First-principles data

HfTiPd4 [Cmmm, #65] by RPA@r²SCAN => TiPd2–HfPd2 mixing energy (I4/mmm endmembers as reference) -0.062 meV per atom